formula & space group & case & functional & result \\
\hline
L10 FePt & P4/mmm & Zn substituting for Fe, 25% Zn & DFT-r2SCAN & density of states within about 0.4 eV of the Fermi level 0.582 states/eV per atom; spin polarisation near the Fermi level -58.60 %; net spin moment of the cell 11.16 μB; largest spin moment on one atom 3.383 μB \\
B2 InY & Pm$\bar{3}$m & Ta$_{Y}$, 1 in 16 & r2SCAN+D3(BJ)-ATM+SOC & density of states within about 0.4 eV of the Fermi level 0.607 states/eV per atom \\
trigonal Mo$_{5}$V$_{3}$N$_{8}$ & P$\bar{3}$m1 & - & optB86b-vdW & density of states within about 0.4 eV of the Fermi level 0.493 states/eV per atom \\
ZnTi$_{2}$N MAX phase & - & Mo$_{Ti}$, 1 in 16 & r2SCAN+SOC & density of states within about 0.4 eV of the Fermi level 0.496 states/eV per atom \\
tetragonal Ir$_{6}$FeW & P4/mmm & neutral V$_{W}$, 32-atom cell & DFT-r2SCAN & density of states within about 0.4 eV of the Fermi level 0.793 states/eV per atom; net spin moment of the cell 0.000 μB; largest spin moment on one atom 3.375 μB \\
Mg5ZnIn2 & C2/m & - & DFT-HSE06 & density of states within about 0.4 eV of the Fermi level 0.337 states/eV per atom \\
tetragonal Al$_{3}$Zn$_{4}$MgCa$_{2}$ & P$\bar{4}$m2 & neutral V$_{Zn}$ (site 2 of 3), 30-atom cell & DFT-PBEsol & density of states within about 0.4 eV of the Fermi level 0.451 states/eV per atom \\
W2TiSi2C5 & P3m1 & neutral Si vacancy (site 1 of 2), 40-atom cell & DFT-PBEsol & density of states within about 0.4 eV of the Fermi level 0.387 states/eV per atom \\
trigonal RhBa$_{2}$ & P$\bar{3}$m1 & neutral H$_{i}$, 36-atom cell & DFT-r2SCAN & density of states within about 0.4 eV of the Fermi level 0.589 states/eV per atom \\
monoclinic WLaO$_{4}$ & C2/c & - & WC & density of states within about 0.4 eV of the Fermi level 0.453 states/eV per atom \\
W5Mo7 & P2/m & V substituting for Mo (site 4 of 4), 1 in 14 & DFT-r2SCAN & density of states within about 0.4 eV of the Fermi level 0.497 states/eV per atom \\
orthorhombic InAg$_{6}$Sb & Pmm2 & neutral Ag$_{In}$, 32-atom cell & DFT-PBEsol & density of states within about 0.4 eV of the Fermi level 0.278 states/eV per atom \\